DFT results

Calculations on RbY$_{2}$TlS$_{4}$ (P-6m2) with DD-r2SCANH yield a computed band gap of 3.3 eV.